Computed values

r²SCAN+rVV10 gives Mo-site Mn paired with a neighbouring Se vacancy in free-standing ML 2H-MoSe2 (remark: not checked against measurements) a formation energy when neutral (from α-Mn, bcc Mo and solid Se) of 3.55 eV.

DFT-r2SCAN gives Cl solute at a Σ27 [1-10](115) symmetric tilt GB in FCC Cu (areal solute density 1/1.00 nm⁻²) (remark: this method missed its lab check) a segregation energy at the most stable site, relative to a substitutional site in bulk Cu (negative = favorable segregation) of -0.53 eV.

ωB97M-V/SMD//B3LYP-D4 predicts that the wet-etch reaction in which aqueous H2F3⁻ breaks the Si-Si bond of silicon modeled as a SiH(SiH3)2-SiH3 cluster (3 additional explicit water molecules, 1 M etchant, associative mechanism) (remark: this method missed its lab check) has an electronic energy of the reactant complex relative to the isolated reactants of -21.3 kJ/mol, an electronic energy of the first transition state (Si–F bond formation with 3 hydrogen transfers) with respect to the isolated reactants of 26.8 kJ/mol, an electronic energy change on forming the intermediate adduct from the isolated reactants of 11.9 kJ/mol, an electronic energy of the second transition state relative to the separated reactants (Si-Si breaks and 2 H transfers) of 61.4 kJ/mol and a ΔEel(separated reactants → product complex) of -105.4 kJ/mol.

DFT-HSE06 gives interstitial H next to interstitial N in monoclinic HfO2 (P21/c) (charge -1, spin 1/2, about C1 symmetry, nucleus: N with 1 H at 1.01 Å and 3 Hf at 2.21 to 2.32 Å, part of the defect and with the most spin) (remark: this charge is never the stable one) a ¹⁴N A-tensor eigenvalue of smallest magnitude of -2.61 MHz, a principal component of A(¹⁴N) with the second-largest magnitude of -3.71 MHz, a ¹⁴N hyperfine A-tensor eigenvalue with the largest absolute value of 87.7 MHz and a core contribution to A_iso(¹⁴N) of -30.6 MHz.

rev-vdW-DF2 gives the reaction SiCl3I* → SiCl2I* + Cl* on Si-terminated PtSi(011) (axes b < a < c) (remark: not checked against measurements) a reaction energy with each species adsorbed separately of -1.54 eV.

r²SCAN+rVV10 predicts that P21/c monoclinic HfO2 with cation-site Ta (6.25%) and anion-site N (3.12%) (cell and ions relaxed to zero stress, single Hf30Ta2O62N2 SQS cell) has a crystallographic density of 10.234 g/cm^3 and an effective polar phonon frequency of 348 cm^-1.

HSE06 + Boltzmann transport with a constant mean free path gives Rh6ScP4 (P-6) (at the r2SCAN equilibrium geometry) (remark: not checked against measurements) a three-axis average of the transverse orbital MR at a field-mean free path product of 100 T nm of 1.5 %, a three-axis average of the transverse orbital MR at a field-mean free path product of 1000 T nm of 31 %, a longitudinal orbital magnetoresistance Δρ/ρ at Bℓ = 100 T nm, averaged over three axes of 0.71 % and a longitudinal orbital magnetoresistance Δρ/ρ at Bℓ = 1000 T nm, averaged over three axes of 12 %.

HSE06 on r²SCAN geometries gives an In atom (bonded to 5 O; 3.92 Å from the defect) at an O vacancy holding two H (charge 0; as two H on metals; the missing O was bonded to 2 In and 1 Ga; nearest metals Ga at 1.9 Å, In at 2.1 Å, In at 2.2 Å, Ga at 3.6 Å and In at 3.7 Å) in amorphous InGaO_x (In/Ga = 1/1) (remark: such values missed their lab check, which had only other elements; a learned potential made the glass; the sign means little, as η is near 1) a ¹¹⁵In NQCC (C_Q) of 161 MHz.

rev-vdW-DF2 gives the reaction Al(C2H5)2* + TiCpCl3* → Al(C2H5)2Cl* + TiCpCl2* on Al-terminated Al3Ti(110) a Ti-Cl bond length in the transition state (breaking bond) of 3.11 Å, an Al-Cl bond length in the transition state (forming bond) of 2.96 Å, an abs(ν_imag) at the TS, rigid slab of 72 cm^-1, a transition-state net Bader charge of the adsorbate of -1.37 e and a ZPE correction to Ea,fwd of 0.01 eV.

DFT-PBEsol predicts that wurtzite Zn0.67Mg0.33O with Al on 4.17% of the cation sites and compensating vacancies on 2.08% of the cation sites (stress-free, one quasi-random Zn29Mg16Al2O48 cell, single domain) (remark: not checked against measurements) has a piezoelectric constant e33 of 1.42 C/m², a piezoelectric constant e31 of -0.63 C/m², a piezoelectric constant e15 of -0.45 C/m² and a thin-film piezoelectric stress constant e31,f (clamped) of -1.40 C/m².

LC-ωPBE-D3(BJ)/SMD//B3LYP-D4 gives the aqueous cleavage of the Si-O bond of SiH(OH)2-OSiH3 (a cluster model of hydrogen silsesquioxane) by HF with H3O⁺ (3 further explicit waters, etchant at 1 mol/L, its parts already together, associative path) (remark: this method missed its lab check; in ωB97M-V/SMD it lies below a neighboring minimum, so is no barrier from that side) a free energy of the third transition state (Si-O bond breaking) with respect to the isolated reactants at 25 °C of 39.8 kJ/mol.

PBEsol on HSE06 geometries gives the N-vacancy pair (NO–VGa) in beta-Ga2O3 (C2/m) (charge +3, spin 1/2, on the Ga site with 4 O at a mean 1.84 Å and the O site with 3 Ga at a mean 1.91 Å, about Cs symmetry, nucleus: Ga with 4 O at 1.83 to 1.86 Å, 5.49 Å from the atom with the most spin) a CQ(⁶⁹Ga) of 17.6 MHz and a spin density integrated over the atom's Voronoi cell of 0.002 electrons.

RPBE predicts that an individual ruthenium atom adsorbed on the (111) surface of rhodium under an equibiaxial compressive strain of 3% (remark: the same calculation in r2SCAN+rVV10 missed its lab check on metal adatoms) has an atomic adsorption energy with respect to the isolated atom (negative means binding) of -3.877 eV.

ωB97M-V//ωB97X-D3(BJ) gives gaseous SiMe2F(NHSiMe3) (name: fluorodimethyl(trimethylsilylamino)silane) a cation energy change on optimisation from the neutral molecule's geometry of -0.73 eV.

HISS predicts that Ga on N's site in wurtzite GaN (P63mc) (net spin 2 μB at charge 0 and 1 μB at charge -1) (remark: the carrier changes its orbital on the way; from an extrapolated curve; such barriers missed their lab check, and real ones can be far lower) has a ΔEb for electron capture, q = 0 (classical, from potential energy curves along the configuration coordinate) of 0.07 eV.

ωB97M-V//ωB97X-D3(BJ) predicts that the gas-phase dissociation TiCl2(NMe2)2⁺ → TiCl2(NMe2)⁺ + NMe2 (remark: not checked against measurements) has a fragmentation energy at 0 K of 2.83 eV.

DFT-PBEsol predicts that H diffusion along the Σ3 (111)[1-10] symmetric tilt grain boundary in bcc Mo (remark: the same calculation in r2SCAN missed its lab check) has a H interstitial migration barrier along [1-10] of 0.64 eV and a H interstitial migration barrier along [11-2] of 0.64 eV.

ωB97M(2)//PBE0-D3(BJ) gives the gas-phase reaction Pd(iPr-amd)2 + H2O → Pd(OH)(iPr-amd) + HiPr-amd (iPr-amd: N,N'-diisopropylacetamidinato) (remark: not checked against measurements) a ΔH(298 K) of reaction of 118.3 kJ/mol.

HISS predicts that interstitial C (C_i) in β-Si3N4 (spin magnetic moments of 2 and 1 μB in charge states 0 and -1, respectively) (remark: this method missed its lab check) has a (0/-1) thermodynamic transition level above the valence band edge of 3.02 eV and a (0/-1) thermodynamic transition level below the conduction band edge of 3.60 eV.

ωB97M-V//ωB97X-D3(BJ) predicts that gaseous CH2OH (name: hydroxymethyl radical) has a cation energy change on optimisation from the neutral molecule's geometry of -0.63 eV.

r²SCAN (VASP) predicts that Ru on Al's site at the intrinsic stacking fault on (111) in Al (Fm-3m) (remark: not checked against measurements; the reference site may not be converged) has a segregation energy at the site closest to the fault plane (negative = bound) of 0.079 eV and an E_seg at the most stable site near the fault, negative for binding of -0.077 eV.

transition-state theory on HSE06-D3(BJ)//r²SCAN+rVV10 predicts that the reaction RuCp2 → Ru(C5H5)* + C5H5* (RuCp2 = bis(cyclopentadienyl)ruthenium) on amorphous Ta2O5 with 4.7 OH per nm² (1.27 nm² cell, gas at 10 Pa) (remark: r2SCAN+rVV10 missed its lab check on sticking probabilities; one patch of a glass that a learned potential made; the product can fall back, so it assumes a further step that takes 1 s; the saddle may be that of another motion; the slab has a lower form; with estimated vibrations) has a log10 of the site-normalized net reaction rate in s⁻¹ at 150 °C, with competing channels neglected of -27.9, a log10 of the site-normalized net reaction rate in s⁻¹ at 250 °C, with competing channels neglected of -23.8, a log10 of the site-normalized net reaction rate in s⁻¹ at 350 °C, with competing channels neglected of -22.1 and a log10 of the site-normalized net reaction rate in s⁻¹ at 450 °C, with competing channels neglected of -21.0.

HSE06-D3(BJ)//r²SCAN+rVV10 gives H2 adsorbed on a full inhibitor layer of (diethylamino)trimethylsilane (bound by SiMe3(NEt2) + H* → SiC3H9* + C4H11N; 0.7 per nm²) on methylated amorphous SiO2 (a model of SiOCH), with 2.8 Si-CH3 and 1.4 OH per nm² (1.45 nm² cell) (remark: r2SCAN+rVV10 missed its lab check on layers' densities and losses; one patch of a glass that a learned potential made; the slab may have a lower form) a molecular E_ads, negative for exothermic adsorption of -0.09 eV.

ωB97M-V//PBE0-D3(BJ) gives the gas-phase reaction Sr(OH)2 → Sr(OH) + OH (remark: not checked against measurements) a ΔH_diss(298 K) of the bond of 441.2 kJ/mol, a ΔrG (298 K, 1 bar) of 402 kJ/mol, a ΔrG (500 K, 1 bar) of 374 kJ/mol and a ΔrG (700 K, 1 bar) of 347 kJ/mol.

B3LYP-D4/C-PCM gives the first transition state in the aqueous cleavage of the Si-Si bond of SiH2(OH)-SiH2F (a cluster model of silicon) by OH⁻ (3 further explicit waters, etchant at 1 mol/L, associative path; at this point: Si-O forms and H transfer) an internuclear distance of the scissile Si–Si bond to the leaving group of 2.341 Å, a magnitude of the imaginary vibrational frequency of 93 cm^-1, a length of the forming Si–O bond of 2.503 Å and an attack angle relative to the bond to the leaving group of 74 deg.

r²SCAN + T-matrix and Boltzmann transport predicts that a Sb-on-B substitution (SbB) in cubic BAs (F-43m) (defects of charge +2 at 1×10²⁰ cm⁻³, 300 K, single-mode relaxation time approximation, no scattering by free electrons or holes) (remark: this method missed its lab check on dopants that give free carriers) has a cut-off frequency below which phonon modes account for 50% of the lattice heat conduction of 4.4 THz and a phonon mean free path Λ corresponding to a normalized cumulative thermal conductivity of 50% of 230 nm.

DFT-PBEsol predicts that layered hexagonal (held flat) AlN with La on 8.33% of the cation sites (clamped to the wurtzite phase's (0001) plane at -1% biaxial strain, one quasi-random Al44La4N48 cell) (remark: not checked against measurements) has a ΔE relative to the wurtzite film of 473.0 meV per formula unit.

r²SCAN+rVV10 predicts that a top Zr atom (originally bonded to 6 O) carrying 2 Me2amd (the surface has 2 H on its O atoms; Me2amd = N,N'-dimethylacetamidinate) on bare monoclinic ZrO2(-111) (1.33 nm² cell) (remark: a state may be metastable) has a Bader partial charge on the zirconium atom of 2.66 e, a Σq_Bader over the ligands of -1.30 e, a displacement of the Zr atom away from the surface of 0.05 Å, a minimum Zr-surface bond length of 2.09 Å and a number of bonds anchoring the zirconium atom to the surface that remain of 5.

ωB97M-V//ωB97X-D3(BJ) predicts that gaseous SbI2 (name: antimony diiodide) (remark: not checked against measurements; a ground state's spin is unsure) has an EA_ad of 2.12 eV.

RPBE on r²SCAN+rVV10 geometries predicts that one Ru atom on suspended single-layer h-BN with a 21.8° tilt GB made of 5-7 rings, B-B bonded (remark: the same calculation in r2SCAN+rVV10 missed its lab check) has a binding strength at the deepest site, measured from the isolated atom (positive if bound) of 1.69 eV, a transition-state energy for penetration relative to the free atom of 0.74 eV, a relative energy of the deepest site (zero: adatom on pristine sheet) of -1.35 eV and an energy relative to an adatom on the pristine sheet at the transition state for passing through of 1.09 eV.

r²SCAN + T-matrix and Boltzmann transport gives a Pt-on-Mg substitution (PtMg) in MgO (+2 charge state, 1 × 10²⁰ defects per cm³, excluding phonon scattering by free carriers) (remark: this method missed its lab check on dopants that give free carriers) an average defect scattering rate of 2 THz phonons from mass contrast alone of 12 ns⁻¹, an average defect scattering rate of 3 THz phonons from mass contrast alone of 530 ns⁻¹, an average defect scattering rate of 4 THz phonons from mass contrast alone of 180 ns⁻¹, an average defect scattering rate of 6 THz phonons from mass contrast alone of 46 ns⁻¹, an average defect scattering rate of 8 THz phonons from mass contrast alone of 27 ns⁻¹ and an average defect scattering rate of 12 THz phonons from mass contrast alone of 22 ns⁻¹.

PBEsol + transition-state theory with r²SCAN vibrations gives Ni5Al3 (Cmmm) (0.2 at.% excess Al, with the a axis shorter than b) (remark: the same calculation in r2SCAN missed its lab check on diffusion in compounds; a lower path may exist) a diffusion activation energy Q of Ni along [100] for net transport, not tracer diffusion, at 300 °C of 2.24 eV, a log₁₀ of the a-axis Ni diffusivity for net mass transport (not the tracer diffusivity) in cm²/s at 100 °C of -32.7, a log₁₀ of the a-axis Ni diffusivity for net mass transport (not the tracer diffusivity) in cm²/s at 300 °C of -22.1 and a log₁₀ of the a-axis Ni diffusivity for net mass transport (not the tracer diffusivity) in cm²/s at 400 °C of -19.2.